First-principles data

With rev-vdW-DF2, we obtain for substitutional Sc on one Al site 5.7 Å below the Al-terminated NiAl(100) surface a signed vertical distance of Sc above the clean slab's top atoms of -5.68 angstrom, an off-centre displacement of the scandium atom of 0.04 angstrom, a minimum Sc–Ni interatomic distance of 2.56 angstrom, a minimum Sc–Al interatomic distance of 2.90 angstrom, an AIM atomic charge q_Sc of 1.34 e and a maximum atomic displacement d_max in the host of 0.11 angstrom.